Computed values

DD-r²SCANH predicts that HfS2 (hafnium disulfide) (space group R-3m) (pressurized to 0.5 GPa) has a calculated Eg (direct) of 3.070 eV.

DFT (PBEsol) predicts that Mo3SnS7Te (space group P3m1) has a near-Fermi-level density of states (DOS, window half-width ≈ 0.4 eV) of 0.102 states/eV per atom.

PET-OMat-S (machine-learned potential) predicts that In2B6N5P3 (space group P3m1) has an atomic volume of 10.6 Å³/atom.

DFT (PBEsol) gives W8NbMo (space group P-1) a longitudinal wave velocity of the polycrystalline aggregate of 5.347 km/s, a polycrystalline shear wave velocity of 2.893 km/s and a Debye temperature (elastic) of 383.1 K.

hybrid DFT (HSE06) predicts that Ca3Al (space group P-6m2) has a calculated Eg of 0.00 eV.

TPSS predicts that φ-AgIn2 (space group I4/mcm) (remark: doubtful: it includes the strain energy of another functional's geometry) has an E_form of -0.03 eV atom⁻¹.

DFT (LDA) gives LaBiAl2O6 (space group R3) an atomic volume of 10.6 Å³/atom.

DFT (r2SCAN) predicts that Cr3WSb8 (space group P422) has a magnetic moment per atom of 0.80 μB per atom.